First-principles data

Q: What does hybrid DFT (HSE06) give for selenium incorporated on the oxygen sublattice in monoclinic HfO2 (charge +1, spin 1/2, on the O site with 3 Hf at a mean 2.08 Å, about C1 symmetry, nucleus: Hf with 6 O at 2.04 to 2.27 Å and 1 Se at 2.52 Å, 2.52 Å from the atom with the most spin) (remark: this charge is never the stable one; the isotropic part lacks core polarization)?
A: The smallest-magnitude principal value of the ¹⁷⁷Hf hyperfine tensor is 19.8 MHz, the intermediate-magnitude principal value of the ¹⁷⁷Hf hyperfine tensor is 20.2 MHz and the largest-magnitude principal value of the ¹⁷⁷Hf hyperfine tensor is 34.7 MHz.